Computed values

Compound; Symmetry; Case; measured; Functional; Remark; Result
Na3VOS3; Cmc21; holes; -; r2SCAN with spin–orbit coupling; -; "thermoelectric power (TEP) at room temperature with doping of 1e+18 per cubic centimetre 642 uV/K; thermoelectric power (TEP) at room temperature with doping of 1e+19 per cubic centimetre 444 uV/K; thermoelectric power (TEP) at room temperature with doping of 1e+20 per cubic centimetre 250 uV/K; thermoelectric power (TEP) at room temperature with doping of 1e+21 per cubic centimetre 83 uV/K"
Ba₂Cu₂S₅Zr; No. 12; -; -; r2SCAN with spin–orbit coupling; The undoped crystal's own electrons and holes change the coefficient by 10 μV/K or more up to 10¹⁹ per cm³ at 600 K and up to 10²⁰ at 900 K, and the second set's often at heavier doping and lower temperature too. Those values, of which some even have their sign reversed, hang on the gap, and on giving electrons and holes the same relaxation time. r2SCAN usually makes a gap too narrow. HSE06 gives these bands a gap of 0.95 eV; "carrier concentration n = p in the undoped material at room temperature 3.4e+16 per cm³; carrier concentration n = p in the undoped material at 600 K 3.1e+18 per cm³; carrier concentration n = p in the undoped material at 900 K 2.1e+19 per cm³"
NiO₆RhTe; No. 102; temp. 300 K; -; r2SCAN+U; -; "phonon frequency below which 50% of the heat is carried for a grain size of 100 nm 120 cm-1; phonon frequency below which 90% of the heat is carried for a grain size of 100 nm 234 cm-1"
AgCr₄MnSe₈; No. 216; -; -; r2SCAN; without LO-TO splitting; maximum zone-center phonon frequency (no LO-TO splitting) 273 cm-1
CuGd₂O₄; No. 64; -; -; r2SCAN; -; "single-axis rms displacement u_rms (Gd, 298 K) 0.074 Å; single-axis rms displacement u_rms (Cu, 298 K) 0.071 Å; single-axis rms displacement u_rms (O, 298 K) 0.088 Å"
alpha-BO₇PZn₃; -; -; -; r2SCAN; -; "Zn phonon band center 177 cm-1; B phonon band center 893 cm-1; P phonon band center 647 cm-1; O phonon band center 511 cm-1"
LaMoN3; R3c; at 300 K; -; r2SCAN; -; "phonon frequency below which 50% of the heat is carried for a grain size of 100 nm 82 cm-1; phonon frequency below which 90% of the heat is carried for a grain size of 100 nm 346 cm-1"
MgZrO3; R3c; at 600 K; -; r2SCAN; -; "median phonon MFP for thermal transport 20 nm; median vg of heat-carrying phonons 4.0 km s⁻¹; τ_median of heat-conducting phonons 4.7 ps"
Li₂O₃Si; No. 36; -; -; r2SCAN; -; "mean force-constant self-term for Li 77 N/m; mean force-constant self-term for Si 753 N/m; mean force-constant self-term for O 319 N/m"
BiO₆Sr₂V; No. 36; electrons; -; HSE06 with spin–orbit coupling; -; "thermoelectric power (TEP) at room temperature with doping of 1e+18 per cubic centimetre -601 uV/K; thermoelectric power (TEP) at room temperature with doping of 1e+19 per cubic centimetre -403 uV/K; thermoelectric power (TEP) at room temperature with doping of 1e+20 per cubic centimetre -208 uV/K; thermoelectric power (TEP) at room temperature with doping of 1e+21 per cubic centimetre -39 uV/K"
MgTe; F-43m; -; MgTe (phase not stated): zone-centre TO phonon = 235 cm⁻¹ (300 K, Raman spectroscopy); r2SCAN+rVV10; without LO-TO splitting; maximum zone-center phonon frequency (no LO-TO splitting) 242 cm-1
Cu2ZnF8; P21/c; at 300 K; -; r2SCAN; -; "frequency at which the normalised accumulated lattice thermal conductivity reaches 50% 41 cm-1; frequency at which the normalised accumulated lattice thermal conductivity reaches 90% 137 cm-1"
P; No. 164; -; -; HSE06 with spin–orbit coupling; -; "intrinsic a-axis conductivity normalised by the relaxation time τ at 600 K 0.0070 ×10¹⁸ per Ω m s; intrinsic a-axis conductivity normalised by the relaxation time τ at 900 K 0.16 ×10¹⁸ per Ω m s; undoped electrical conductivity over relaxation time along the c axis at 600 K 0.0090 ×10¹⁸ per Ω m s; undoped electrical conductivity over relaxation time along the c axis at 900 K 0.21 ×10¹⁸ per Ω m s"
FO₃PRb₂; No. 62; -; -; r2SCAN; -; specific heat at constant volume at 298 K 0.495 J g⁻¹ K⁻¹
K₂Te₂Zn; No. 72; electrons; -; r2SCAN with spin–orbit coupling; -; "thermoelectric power (TEP) at room temperature with doping of 1e+18 per cubic centimetre -498 uV/K; thermoelectric power (TEP) at room temperature with doping of 1e+19 per cubic centimetre -301 uV/K; thermoelectric power (TEP) at room temperature with doping of 1e+20 per cubic centimetre -122 uV/K; thermoelectric power (TEP) at room temperature with doping of 1e+21 per cubic centimetre -42 uV/K"
Ca2InTaO6; P21/c; -; -; r2SCAN; without LO-TO splitting; maximum zone-center phonon frequency (no LO-TO splitting) 795 cm-1